Simulation summary

Ca1 O6 Sc1 Sr1 V1 (I-4, #82) was studied in GGA-PBEsol, where its calculated bandgap equals 1.55 eV. A two-dimensional (2D) nanosheet of Al1 Ga2 Li3 S6 (C2, #5) (2-layer slab) was studied in LDA, where its IP equals 6.87 eV. Within MACE-MPA-0 (machine-learned potential), Zn substituting for Li (next to 4 Li, 1 Na and 3 Sc) in NaLi6Sc (R-3m) (1 in 24) is found to have a ΔE_sub of -0.83 eV. Within GGA-PBEsol, a neutral W-on-Al antisite (site 6 of 7) in Al4 W1 (P1, #1) (W-rich limit, 30-atom supercell) (remark: doubtful: it relaxed to a cell whose proportions differ from the given one's by over 8%) is found to have an E_form of 0.92 eV. ordered Mg0.25Zn0.5Cd0.25O (Pm, #6) was studied in r²SCAN, where its formation enthalpy equals -1.83 eV/atom. Within HSE06@PBE, the (110) chalcopyrite MgGeP2 surface (slab thickness = 8.2 Å) is found to have an IP of 5.90 eV. Within GGA-PBEsol, Pb4 Pt1 Rh1 (Cmme, #67) is found to have a near-Fermi-level density of states (DOS, window half-width ≈ 0.4 eV) of 0.524 states/eV per atom. the (100) Ga3 Ta2 surface (P4/m, #83) (slab thickness = 22.1 Å) was studied in GGA-PBEsol, where its average nearest-neighbour interatomic distance equals 2.648 Å, its distance between the top and bottom atomic planes of the slab equals 21.17 Å and its smallest interatomic separation equals 2.595 Å. P substituting for As in SrNi2As2 (I4/mmm) (under +3% of biaxial strain in the (001) plane (on the ordered crystal's own axes), 10% P) was studied in GGA-PBE, where its a-axis length equals 4.279 Å, its lattice constant c equals 10.05 Å, its average distance from the dopant site to its 4 nearest neighbors equals 2.240 Å and its volume change per atom equals -1.007 %. InGaAlN3 (P21) was studied in SevenNet-l3i5 (machine-learned potential), where its volume per atom equals 12.6 Å³ per atom. Co1 Ir1 Si2 (P2_1, #4) was studied in PET-OMat-S (machine-learned potential), where its volume per atom equals 12.3 Å³ per atom. Within HSE, the (010) ordered Sn0.25Ge0.75Te surface (Cm, #8) (slab thickness = 6.3 Å) is found to have a calculated bandgap of 0.65 eV. the (11-20) ordered Hg0.5Zn0.5Te surface (P3m1, #156) (slab thickness = 6.7 Å) was studied in GGA-PBEsol, where its electron affinity equals 3.78 eV. Within GGA-PBEsol, the (100) Pt1 Si2 Zr1 surface (Pmn2_1, #31) (slab thickness = 8.1 Å) is found to have a near-Fermi-level density of states (DOS, window half-width ≈ 0.2 eV) of 0.384 states/eV per atom. Within GGA-PBEsol, a two-dimensional (2D) nanosheet of S2 Se4 Sn2 V1 (C2/m, #12) (2-layer slab) (remark: doubtful: the cells may differ in a second way, such as a distortion that only some of them made, so their differences needn't come from the stated change) is found to have a near-Fermi-level density of states (DOS, window half-width ≈ 0.2 eV) of 0.433 states/eV per atom, a near-EF spin polarization of 60.24 % and a largest local magnetic moment (spin contribution) of 1.159 Bohr magnetons. Within GGA-PBEsol, the (10-10) C14 Be2Fe surface (slab thickness = 10.8 Å) is found to have a surface energy σ of 3.24 J/m^2. Within MACE-MPA-0 (machine-learned potential), B8 Sc1 Y3 (P6/mmm, #191) is found to have a Debye temperature from elastic constants of 786.1 K. Within GGA-PBEsol, the (11-20) 2H-Si0.5Ge0.5 surface (5.9 Å layer with hydrogen surface passivation) is found to have an IP of 5.07 eV. ordered Sn0.25Si0.25Ge0.5 (P3m1, #156) was studied in PET-OMAD-S (machine-learned potential), where its formation enthalpy equals 0.09 eV/atom. A neutral N vacancy (next to 6 Nb) in TaNb2N3 (P-6m2) (under +1.5% of biaxial strain in the (0001) plane, 24-atom cell) was studied in GGA-PBEsol, where its mean outward relaxation of the nearest neighbours around the defect equals 0.017 Å and its maximum host-atom displacement Δr_max equals 0.017 Å. A neutral Y-on-Sc antisite (site 1 of 3) in N2 Sc1 Y1 (Cm, #8) (36-atom supercell, referenced to the pure elements) was studied in PET-OMAD-S (machine-learned potential), where its E_form equals 0.45 eV. A two-dimensional (2D) nanosheet of H1 Si1 (P-3m1, #164) (2-layer slab) was studied in r²SCAN+rVV10, where its electron affinity equals 2.94 eV. Ti3AlN4 (P3m1) was studied in GGA-PBEsol, where its near-Fermi-level density of states (DOS, window half-width ≈ 0.2 eV) equals 0.607 states/eV per atom. Within GGA-PBE, Mo2 O12 Re1 W1 (I4mm, #107) (remark: doubtful: it includes the strain energy of another functional's geometry) is found to have a formation enthalpy of -1.91 eV/atom.